First-principles data

Within r2SCAN meta-GGA, a RhBaP(210) slab in P213 is found to have a surface formation energy of 0.96 J/m². The (210) surface of LiSn in Fd-3m was studied in r²SCAN+rVV10 (remark: perhaps lowered by a distortion), where its surface formation energy equals 0.22 J/m². an Al10Si2O19(001) slab in Pm was studied in r2SCAN meta-GGA, where its surface formation energy equals 1.25 J/m². a Ti6ON2(011) slab in Pnnm was studied in r2SCAN meta-GGA, where its surface formation energy equals 2.48 J/m². Within r2SCAN meta-GGA, the (301) surface of MgPt8 in I4/mmm is found to have a surface formation energy of 1.66 J/m². a L21 AlCu2Sc(110) slab was studied in r2SCAN meta-GGA, where its surface formation energy equals 1.60 J/m². The (201) surface of LaY5Cu4 in P4/m was studied in r2SCAN meta-GGA, where its surface formation energy equals 1.08 J/m². Within r2SCAN meta-GGA, an Al5As3Se3(132) slab in Pmm2 is found to have a surface formation energy of 0.73 J/m².